Computed values

compound; symmetry; functional; compression modulus [GPa]
Zr10N8H; P-1; r2SCAN; 225
CaF2-type NiSi2; -; r2SCAN; 162
O6Ru2Y; No. 162; r2SCAN; 166
Ga5LaNi2; No. 71; r2SCAN; 100
CdMg2O3; No. 71; r2SCAN; 157
Cu8Mn7O16Pd; No. 2; r²SCAN+U; 129
Mn2NbS6; No. 12; r2SCAN; 27
IrSc3Si3; No. 62; r2SCAN; 135